* (100) orthorhombic YNiGe2 surface in No. 63, 8.1 Å thick film: LDA work function 4.13 eV
* (110) orthorhombic Zr3AlN surface in No. 63, 9.6 Å thick film: r2SCAN+SOC work function 3.27 eV